We ran LAK on r2SCAN geometries on an O atom (bonded to 1 Ga and 3 Zn; 3.89 Å from the defect) at an O vacancy holding two H (charge +2; as one H on metal and a hydroxyl; the missing O was bonded to 2 In and 2 Ga; nearest metals Ga at 1.8 Å, In at 2.0 Å, Ga at 2.4 Å, In at 2.6 Å and In at 3.7 Å) in amorphous InGaZnO4 (cooled at 270 K/ps) (remark: such values missed their lab check; a learned potential made the glass) and found that its NQCC C_Q for ¹⁷O is 2.51 MHz.